We ran DFT (r2SCAN) on Cs<sub>2</sub>F<sub>6</sub>InRb [Fm-3m] and found that its static dielectric constant is 12.0.

When Cs<sub>2</sub>H<sub>6</sub>InNa [Fm-3m] is calculated with DFT-PBEsol, the static dielectric constant is 10.2.

We ran DFT-PBEsol on Cs<sub>2</sub>H<sub>6</sub>Pd [Fm-3m] (at p = 3 GPa) and found that its static dielectric constant is 5.3.

We ran DFT-PBEsol on AlGaInP<sub>3</sub> [Cm] and found that its static dielectric constant is 12.4.

We ran DFT-PBEsol on CaF<sub>6</sub>He<sub>2</sub>Hf [Fm-3m] and found that its static dielectric constant is 5.7.

When InAl3As2Sb2 [Pm] is calculated with DFT-PBEsol (remark: doubtful), the static dielectric constant is 13.9.

We ran DFT-PBEsol on LuO<sub>2</sub> [C2/m] and found that its static dielectric constant is 11.0.

When MgCd2BeS4 [Pm] is calculated with DFT-PBEsol, the static dielectric constant is 8.7.

We ran DFT-PBEsol on AlGaAsSb [Cc] (remark: doubtful) and found that its static dielectric constant is 15.1.

We ran DFT (r2SCAN) on AlIrLiTa [F-43m] (biaxial ε<sub>∥</sub> = +4.5%, (001) plane) (remark: doubtful) and found that its static dielectric constant is 35.0.

We ran DFT-PBEsol on KInCl3 [R3] and found that its static dielectric constant is 10.0.

When MgBeHg2Te4 [I-42m] is calculated with DFT-PBEsol (remark: doubtful), the static dielectric constant is 15.2.